Simulation summary

Crystal	Method	Remark	Result
conversion of adsorbed AlH(CH3)2 and adsorbed TaF5 into adsorbed AlH(CH3)2F and adsorbed TaF4 on Al-terminated Al3Ta(110)	rev-vdW-DF2	-	Ta-F bond length in the transition state (breaking bond) 2.49 Å; Al···F distance in the TS geometry (bond making) 2.34 Å; imaginary frequency of the transition state (magnitude, rigid slab) 141 cm⁻¹; net adsorbate charge at the transition state from Bader analysis -2.58 e; ZPE correction to E_a,fwd -0.02 eV
the reaction Ta(NH2)F4* + H* → Ta(NH2)F3* + HF* on N-terminated ε-TaN(10-11)	rev-vdW-DF2	a reactant or product has no intact minimum	Ta-F bond length in the transition state (breaking bond) 3.04 Å; F···H distance in the TS geometry (bond making) 1.01 Å; imaginary frequency of the transition state (magnitude, rigid slab) 47 cm⁻¹; net adsorbate charge at the transition state from Bader analysis -0.32 e; ZPE correction to E_a,fwd 0.02 eV
the reaction TaF5* + H* → TaF4* + HF* on Si-terminated TaSi2(10-12)	rev-vdW-DF2	the barrier may be too low, as DFT didn't follow the whole path	Ta-F bond length in the transition state (breaking bond) 3.08 Å; F···H distance in the TS geometry (bond making) 0.96 Å; imaginary frequency of the transition state (magnitude, rigid slab) 46 cm⁻¹; net adsorbate charge at the transition state from Bader analysis -0.23 e; ZPE correction to E_a,fwd 0.05 eV